DFT results

| Formula | Space group | Method | Result |
|---|---|---|---|
| K2UBr4F2 | C2/m | r²SCAN+U | total magnetic moment per atom 0.2 Bohr magnetons per atom |
| Na3LiTe2 | P-4m2 | r²SCAN+rVV10 | distance between the nearest lithium and tellurium atoms 3.02 Å; distance between the nearest sodium and tellurium atoms 3.02 Å |